When ordered ZnSnSb$_{0.5}$P$_{1.5}$ (space group C2) is calculated with DFT (r2SCAN), the formation energy from the elements is -0.2 eV/atom.

When α-AlNaO$_{2}$ is calculated with MACE-MPA-0 (machine-learned potential), the formation energy from the elements is -2.7 eV/atom. Experimentally, AlNaO2 (Pna21) has a formation enthalpy of -273 kcal/mol (298 K).

When ordered MgIn$_{0.5}$Al$_{1.5}$O$_{4}$ (space group R$\bar{3}$m) is calculated with r2SCAN+D3(BJ)-ATM (remark: doubtful: it includes the strain energy of another functional's geometry), the formation energy from the elements is -3.0 eV/atom.

When D019 MoRh$_{3}$ is calculated with AM05+SOC (remark: doubtful: it includes the strain energy of another functional's geometry), the formation energy from the elements is -0.3 eV/atom.

When AgCd$_{2}$Sc (space group Fm$\bar{3}$m) is calculated with DFT-PBEsol, the formation energy from the elements is -0.2 eV/atom.

We ran RPA@r2SCAN on ZrTaV2Ge2 (space group P4mm) and found that its formation energy from the elements is -0.6 eV/atom.

When phi-AgIn$_{2}$ is calculated with TM, the formation energy from the elements is 0.0 eV/atom.

We ran PET-MAD-S 1.6 (machine-learned potential) on Cl$_{6}$PoRb$_{2}$ (space group Fm$\bar{3}$m) and found that its formation energy from the elements is -1.6 eV/atom.